Simulation summary

| compound | space group | functional | formation enthalpy [eV atom⁻¹] |
|---|---|---|---|
| L12 Pd<sub>3</sub>Au | - | r2SCAN | -0.06 |
| Cd<sub>8</sub>Zn<sub>3</sub>ReTe<sub>12</sub> | No. 1 | r2SCAN+rVV10 | -0.33 |